Calculated properties

Calculations on the silicon dicarbodiimide(221) surface in Pn3̄m with r2SCAN+rVV10 (remark: may be polar) yield a surface formation energy of 1.32 J/m².
Calculations on the Rh₂Mo(010) surface in Cmcm with r²SCAN yield a surface formation energy of 2.62 J/m².
Calculations on the (01-12) surface of Pd7Ag6 in R-3m with r²SCAN yield a surface formation energy of 1.20 J/m².
Calculations on the ordered NiGe₀.₁₂₅Si₀.₈₇₅(101̄) surface in P1̄ (no spin) with r²SCAN yield a surface formation energy of 1.84 J/m².
Calculations on the AgTlTe(201) surface in Pnma with r²SCAN yield a surface formation energy of 0.25 J/m².
With r2SCAN+rVV10, we obtain for the Hg₂MgTe₃(133̄) surface in Cc a surface formation energy of 0.33 J/m².
Calculations on the (211) surface of ScFe2 in Fd-3m with r²SCAN yield a surface formation energy of 2.10 J/m².
Calculations on the PdBiS(210) surface in P2₁3 with r²SCAN yield a surface formation energy of 0.70 J/m².
With r²SCAN, we obtain for the (041) surface of Rh5Ga2As in Pbam a surface formation energy of 1.72 J/m².
With r2SCAN+U+rVV10, we obtain for the (111) surface of NiSeO4 in Cmcm a surface formation energy of 0.86 J/m².
Calculations on the In₁₅Ir₃₂B₃₂P(111̄) surface in C2/m with r²SCAN yield a surface formation energy of 1.32 J/m².
Calculations on the (10-11) surface of Gd2Ni3Si in P63/mmc with r²SCAN yield a surface formation energy of 1.45 J/m².
Calculations on the (111) surface of ZrGe in Cmcm with r²SCAN yield a surface formation energy of 1.19 J/m².
With r2SCAN+rVV10, we obtain for the silicon monotelluride(0001) surface in P3̄m1 a surface formation energy of 0.07 J/m².
Calculations on the Cu₄TlSe₃(001) surface in P4/mmm with r²SCAN yield a surface formation energy of 0.20 J/m².
With r²SCAN, we obtain for the ordered Cd₀.₂₅Zn₀.₇₅Se(331) surface in P4̄3m a surface formation energy of 0.53 J/m².